Simulation summary

When Al on Ge's site in GeSeS [P21/c] is calculated with r²SCAN+rVV10 with HSE06 band edges (remark: further charges may be stable), the (0/-1) defect level above the top of the valence band is 0.77 eV and the (0/-1) defect level below the bottom of the conduction band is 1.84 eV.

We ran HSE06 on the v_{Si} defect in tetragonal GeSiS4 [#82] (remark: further charges may be stable) and found that its (+2/0) defect level above the top of the valence band is 0.92 eV, its (+2/0) defect level below the bottom of the conduction band is 2.66 eV, its (0/-2) defect level above the top of the valence band is 2.67 eV and its (0/-2) defect level below the bottom of the conduction band is 0.91 eV.